DFT results

We ran r2SCAN on HSE06 geometries on a N_i center in HfZrO4 (HZO) (space group Pc) (polar orthorhombic phase, Hf and Zr in alternate (001) planes, charge -2, spin 1/2, about C1 symmetry, nucleus: Hf with 7 O at 2.06 to 2.35 Å and 1 N at 2.46 Å, 2.46 Å from the atom with the most spin) (remark: this charge is never the stable one; the isotropic part lacks core polarization) and found that its isotropic hyperfine coupling constant of ¹⁷⁷Hf is 27.6 MHz and its axial hyperfine constant b of hafnium-177 with A∥ = a + 2b is 4.71 MHz.
When CH3CCC(CH3)O adsorbed on Ru/Si-terminated CsCl-type RuSi(110) is calculated with rev-vdW-DF2 (remark: this method missed its lab check on binding energies), the ΔG of adsorption at 200 °C and a pressure of 10 Pa, harmonic adsorbate model is -0.99 eV, the ΔG of adsorption at 300 °C and a pressure of 10 Pa, harmonic adsorbate model is -0.66 eV and the ΔG of adsorption at 400 °C and a pressure of 10 Pa, harmonic adsorbate model is -0.34 eV.
We ran optB86b-vdW on r2SCAN geometries on dissolved Au in HfN (space group Fm-3m) (rich limits set by the pure elements or spontaneous vacancies, ignoring other compounds) (remark: the same calculation in r2SCAN missed its lab check) and found that its equilibrium activation energy Q for diffusion via Hf vacancies in the Hf-rich limit, measured from its lowest-energy site is 6.09 eV, its Q (V_N mechanism, equilibrium, Hf-rich, from the most stable site) is 3.26 eV, its Q (V_Hf mechanism, equilibrium, N-rich, from the most stable site) is 3.18 eV and its equilibrium activation energy Q for diffusion via N vacancies in the N-rich limit, measured from its lowest-energy site is 6.99 eV.
We ran RPBE on rescaled rev-vdW-DF2 geometries on Si in place of one Al atom in the top plane of the Al/Sc-terminated Al3Sc(111) surface (remark: the same calculation in rev-vdW-DF2 missed its lab check on pure metals) and found that its Si-for-Al substitution energy vs. solid silicon and aluminum is -0.14 eV and its ΔE_seg (this site minus the equivalent site at 4.9 Å depth) is -0.29 eV.
When a V_N center in wurtzite gallium nitride (space group P63mc) (total magnetization (μB): 0 for q = +1, 1 for q = 0) is calculated with r²SCAN (remark: one charge would lose its carrier to a band; such energies were too low in their lab check), the vertical optical ionization energy, electron to the conduction band, initial charge state 0 is 0.67 eV and the vertical PL energy, valence band hole captured by the defect at q = 0 is 1.70 eV.
When the band of the Si-O stretch of OH bonded to Si (mixed with the motion of the slab's own bonds; 2 modes per cell) at the reacting site after the step O-MoCl4* + H2O → O-MoCl3(OH)* + HCl (earlier: MoCl5 binds at O-H and loses Cl as HCl) on α-cristobalite SiO2(101) with 4.9 single silanols per nm² (1.6 nm² cell) is calculated with GGA-PBEsol (remark: not checked against measurements; the product may have lower forms), the IIR per cell (E ⊥ surface) is 19 km/mol.
We ran ωB97M-V//r2SCAN+rVV10 on an inhibitor layer of butanethiol (bound by BuSH → C4H9S* + H*) on bare a-HfO2 (1.19 nm² supercell) (remark: r2SCAN+rVV10 missed its lab check on layers' densities and losses; one more molecule would fit; one patch of a glass that a learned potential made) and found that its reaction energy per added molecule from 0 to 0.8 per nm² is -2.32 eV and its reaction energy per added molecule from 0.8 to 1.7 per nm² is -1.84 eV.
We ran r2SCAN+rVV10 on one Xe atom in non-crystalline SiC hydrogenated to 42 at.% H (cell formula Si40C44H60) (at one supercell's bottleneck, with a closest Xe–H contact of 2.53 Å and its centre 1.45 Å from the nearest atom of the empty host) (remark: the glass is a bond-switching model) and found that its site-to-site jump distance across the barrier is 7.4 Å, its largest net host-atom displacement for the hop across the barrier is 1.9 Å, its energy barrier for that single jump from its higher-energy side at coarser settings is 1.75 eV and its hopping barrier for that one jump from its deeper minimum, using coarser settings is 2.07 eV.
We ran r²SCAN on an O atom (bonded to 2 In and 1 Ga; 2.86 Å from the defect) at interstitial H (charge -1; as H on metal; nearest metals Ga at 1.6 Å, In at 2.0 Å, Ga at 2.9 Å, Ga at 3.1 Å and Ga at 3.1 Å) in reduced-density amorphous InGaZnO4 (ρ = 5.24 g cm⁻³) (remark: such values missed their lab check; a learned potential made the glass; usually not the lowest form at this charge) and found that its ¹⁷O C_Q is 4.30 MHz and its asymmetry parameter of the nuclear quadrupole interaction is 0.74.
We ran r²SCAN on C on Si's site next to P on Si's site in beta-Si3N4 (space group P63/m) (charge 0, C1 symmetry, local vibrational mode: the highest of 4, mainly a stretch of N-P) and found that its mode kinetic energy fraction on N at 1.54 Å from the defect's P is 0.76, its fraction of the mode's kinetic energy localized on the defect's P atom is 0.16 and its mode KE fraction on one nearby Si is 0.03.
When polar orthorhombic (Pca21) Hf0.5Zr0.5O2 ((111) film at -1% biaxial strain, one quasi-random Hf16Zr16O64 cell) is calculated with GGA-PBEsol (remark: not checked against measurements), the calculated energy band gap is 4.0 eV.
When zinc-blende Al0.83Sc0.17N with charge-compensating vacancies on 4.17% of the cation sublattice and 4.17% of the N sublattice (unstressed, disorder represented by a single Al38Sc8N46 quasirandom cell) is calculated with GGA-PBEsol (remark: not checked against measurements), the total energy difference with respect to the wurtzite phase is 69.8 meV per formula unit.
When a lone palladium (Pd) atom on free-standing monolayer hexagonal BN with a single B vacancy whose 3 surrounding atoms are O-substituted (at the top of the penetration barrier) is calculated with r2SCAN+rVV10, the E_def(sheet) is 5.27 eV.
We ran PBE0-D3(BJ)//ωB97X-D3(BJ) on gaseous La(CF3)2 (name: bis(trifluoromethyl)lanthanum) (remark: not checked against measurements) and found that its vertical detachment energy of the isomerized anion is 1.49 eV.
When a Ga atom (bonded to 4 O at 1.81 to 1.86 Å) in amorphous In-Ga oxide (In:Ga = 1:2) (defect-free, quenched sample 1) is calculated with LAK on r2SCAN geometries (remark: such values missed their lab check; a learned potential made the glass), the ⁷¹Ga quadrupolar coupling constant C_Q is 11.5 MHz.
When the reaction BCl(PH3)(g) + e⁻ → B(PH3)(g) + Cl⁻(g) is calculated with PBE0-D3(BJ)//ωB97X-D3(BJ) (remark: not checked against measurements; a ground state's spin is unsure; the neutral has a lower form), the thermodynamic energy threshold E_thr at 0 K is 1.13 eV.
When the gas-phase dissociative ionization e⁻ + ZnH(vinyl) → ZnH + C2H3⁺ + 2 e⁻ is calculated with ωB97M-V//ωB97X-D3(BJ) (remark: not checked against measurements), the thermodynamic energy threshold E_thr at 0 K is 11.92 eV.
We ran binary-encounter-Bethe (BEB) theory on Hartree-Fock orbitals with an ωB97M-V threshold on gaseous Al(allyl)2 (name: bis(allyl)aluminium) (remark: not checked against measurements) and found that its 8 eV total electron ionisation (EI) cross-section is 0.371 Å², its 10 eV total electron ionisation (EI) cross-section is 1.19 Å², its 12 eV total electron ionisation (EI) cross-section is 2.33 Å², its 15 eV total electron ionisation (EI) cross-section is 4.23 Å², its 20 eV total electron ionisation (EI) cross-section is 8.09 Å² and its 30 eV total electron ionisation (EI) cross-section is 13.6 Å².
When an N vacancy near the interface of Al2O3 on GaN(0001) (0.9 Å into the GaN from interface 2, the N face, (000-1), of GaN against Al2O3, total charge +2, reaction: H in the N vacancy → the vacancy + H on a nearby anion) is calculated with r²SCAN (remark: one path at one site in one model; the products have a lower arrangement; only H's modes are counted; not checked against measurements), the ZPE(TS) − ZPE(initial state), H isotope is -0.016 eV, the ZPE correction to the forward barrier (D) is -0.011 eV, the ΔE_ZPE,rev (H) is -0.160 eV, the change in reverse barrier height due to zero-point energy, D case is -0.113 eV, the reaction ZPE change, products minus reactants, with ¹H is 0.145 eV and the ZPE correction to the reaction energy (D) is 0.102 eV.
We ran r²SCAN on an In atom (bonded to 4 O; to 5 O without the defect; 2.52 Å from the defect) at an O vacancy (charge +2; the missing O was bonded to 4 In; nearest metals In at 2.4 Å, In at 2.5 Å, In at 2.6 Å, In at 3.1 Å and In at 3.2 Å) in amorphous In-Ga oxide (In:Ga = 3:1) (remark: not checked against measurements; a learned potential made the glass; includes a lasting rearrangement of the glass; without the cell's charged background, about 0.2 eV higher per unit of positive charge; with the core hole its sign may differ) and found that its initial-state indium 1s core-electron binding energy minus its mean value in the film without defects is 0.20 eV and its initial-state ΔBE(In 1s) vs. the same atom without the defect is -0.01 eV.
We ran ωB97X-D3(BJ) on gaseous GeN⁻ (singlet, anion of: germanium mononitride) and found that its d(Ge–N) is 1.661 Å.
We ran rev-vdW-DF2 on 4-layer MoSe2 with AbA BcB CaC AbA stacking (bottom-up stacking notation, uppercase anions) (remark: not checked against measurements) and found that its VB edge position relative to E_vac on the upper side is -5.304 eV and its CBM vs. vacuum (top surface) is -4.381 eV.
When [HfCl(H2O)7]³⁺(aq) (eight-coordinate dodecahedral, singlet spin state) is calculated with B3LYP-D4/C-PCM with 12 explicit outer waters, the mean distance from hafnium to the coordinated chlorine atoms is 2.554 Å, the average Hf–Ow bond distance is 2.241 Å, the count of donated hydrogen bonds to outer-sphere water is 12 and the number of solute–outer water hydrogen bonds with the solute as acceptor is 1.
We ran transition-state theory on PBE0-D3(BJ)//ωB97M-V on the gas-phase reaction Ta(NEt)Et3 → Ta(NEt)HEt2 + C2H4 (remark: not checked against measurements; the saddle lies below the separated products) and found that its decadic logarithm of k∞ in s⁻¹ at a temperature of 200 °C is -2.3, its decadic logarithm of k∞ in s⁻¹ at a temperature of 300 °C is 0.2 and its decadic logarithm of k∞ in s⁻¹ at a temperature of 400 °C is 2.0.